First-principles data

Compound  Symmetry  Case  Theory  Remark  Result
2H-SSeW  -  2D form, 1 layer  r2SCAN  doubtful  ionization potential 5.29 eV
L12 MnNi3  Pm-3m  (111) surface plane, 8.2 Å film  PBE  -  mean distance to the nearest neighbour 2.485 Å; distance between the film's outermost nuclei 6.311 Å; shortest distance between two atoms 2.477 Å
MgSe2Zn  R-3m  -  r2SCAN  -  volume 19.7 Å³ per atom
B8Nb3Zr  P6/mmm  B_i^0 defect, 24-atom cell, from the pure elements  revPBE+SOC  doubtful: it includes the strain energy of another functional's geometry  defect formation energy 6.21 eV
S3SeSn2  Imm2  Sb_S defect (site 2 of 3), 1 in 12  PBE  doubtful: it includes the strain energy of another functional's geometry  substitution energy 1.61 eV
FeNiB2  Pmc21  (010) surface, 3.9 Å film  r2SCAN  doubtful  density of states within about 0.2 eV of the Fermi level 1.054 states/eV per atom
Li3Te3Tl  Pm-3m  -  PBE  -  lattice constant a 6.025 Å; density 4.616 g/cm³; mean distance to the nearest neighbour 3.013 Å; mean distance from Li to its 4 nearest neighbours 3.013 Å
NbCu  P63/mmc  (10-10) surface, 10.3 Å film  PBE  -  work function 4.55 eV